Computed values

a stack of monoclinic ZrO2(010) between TiN(001) electrodes, interface 1; DFT (PBEsol) (remark: one small model of the interface; the same calculation in HSE06 failed its lab check); electron barrier from the Fermi level to the oxide's CBM 0.32 eV